First-principles data

Formula; Case; Theory; Remark; Result
amorphous SiO2 on amorphous InGaZnO4; "O atom (bonded to 2 Ga at 1.83 Å with an angle of 139°; 2.9 Å from the defect's centre; 3.0 Å into the amorphous InGaZnO4 from the interface) at an O vacancy with 2 N in place of 2 O beside it (charge 0; 1.0 Å into the amorphous InGaZnO4 from the interface) in a stack"; PBEsol ΔSCF on HSE06 geometries; "atoms' shifts narrowly missed their lab check; one small model of the interface; includes a wider rearrangement of the stack"; "O 1s CLS vs. the same atom with the defect absent -0.44 eV; O 1s chemical shift due to initial-state effects, relative to the same atom in the defect-free system -0.43 eV; final-state (screening) contribution to the O 1s binding energy shift relative to the same atom in the defect-free structure -0.01 eV"
adsorbate-free Ti(0001); "O atom (in CO; bonded to C, and to 3 Ti of the surface) of the adsorbed product of the step CoCp(CO)2 → Co(C5H5)(CO)* + CO*, coverage = 0.84/nm2"; RPBE ΔSCF on r2SCAN+rVV10 geometries; "not checked against measurements; the product may have lower forms"; ΔEB(O 1s) + Φ(adsorbate-free surface), relative to gaseous (C5H5)Co(CO)2, O bonded to C -2.19 eV